First-principles data

## quartz (O2Si) (space group P3_221, no. 154), oxygen self-interstitial, total magnetization (μB): 1 for q = +1, 0 for q = 0, metastable minimum for q = +1
r2SCAN meta-GGA results
remark: from an extrapolated curve; such barriers missed their lab check, and real ones can be far lower
classical h⁺ capture barrier (CCD curve crossing, q_initial = 0): 0.26 eV
hole capture barrier from Marcus theory (initial charge state 0): 0.29 eV